DFT results

fluorinated rutile TiO2(110), with 5.2 terminal F and 5.2 bridging F per nm², etch step *TiF + *O + HF(g) + HF(g) → *TiF-F + *O-H + HF(g) (HF splitting its H-F bond over TiF and O, with a second HF as the proton's relay), 1.15 nm² cell by ωB97M-V//r2SCAN+rVV10 (remark: not checked against measurements; other bonds change too; sensitive to the slab's thickness; the surface is metastable, as it has a lower form) → lowest reaction energy found among the sites, separated reactants to separated products 0.14 eV
gaseous NiF, name: nickel monofluoride by ωB97X-D3(BJ) → distance between Ni and F 1.778 Å
fluorine–rhenium neutral-atom pair in isolation, lowest electronic state found, relative to the separate atoms by scalar-relativistic ωB97M-V (remark: not checked against measurements) → interatomic potential at 0.5 Å 985.2 eV, interatomic potential at 0.6 Å 532.8 eV, interatomic potential at 0.7 Å 293.7 eV
Si(111)–SiO2 interface, O atom (bonded to 2 Si at 1.60 to 1.65 Å with an angle of 151°; 3.9 Å from the defect's centre; 0.9 Å into the amorphous SiO2 from the interface) at a Si dangling bond (backed by three Si, a centre of the Pb family) (charge 0; spin moment 1 μB; 0.8 Å into the Si from the interface) in a stack by r2SCAN ΔSCF on HSE06 geometries (remark: atoms' shifts narrowly missed their lab check; one small model of the interface; the mean of any spin-split line) → O 1s chemical shift from the average binding energy in the bulk-like region of the amorphous SiO2 in the absence of the defect -0.92 eV
CoCp(CO)2 adsorbed on hydroxylated monoclinic HfO2(-111), with 2.3 terminal OH and 2.3 bridging OH per nm², coverage 0.76 per nm², intact by rev-vdW-DF2//r2SCAN+rVV10 (remark: not checked against measurements; a bond of the surface opens) → energy of adsorption, negative when adsorption is favorable -0.70 eV
amorphous indium gallium zinc oxide with an atomic ratio of In:Ga:Zn = 4:1:1, O atom (bonded to 4 In; 2.56 Å from the defect) at interstitial H (charge -1; as H on metal; nearest metals In at 1.8 Å, In at 1.9 Å, Zn at 3.1 Å, In at 3.3 Å and Ga at 3.3 Å) by LAK on r2SCAN geometries (remark: such values missed their lab check; a learned potential made the glass; usually not the lowest form at this charge) → ¹⁷O quadrupole coupling C_Q (eQV_zz/h) -2.32 MHz
the gas-phase ion-pair formation e⁻ + AsHBr2 → AsHBr⁺ + Br⁻ + e⁻ by PBE0-D3(BJ)//ωB97X-D3(BJ) (remark: not checked against measurements) → thermodynamic threshold (T = 0 K) 8.17 eV
AuTl2 in I4/mcm, r2SCAN structure by HSE06 hybrid DFT → ρλ along the a axis at constant λ 14.7 ×10⁻¹⁶ Ω m², ρλ along the c axis at constant λ 19.5 ×10⁻¹⁶ Ω m², product of bulk resistivity and electron mean free path ρ_0λ (constant λ, conductivity averaged over directions) 16.0 ×10⁻¹⁶ Ω m²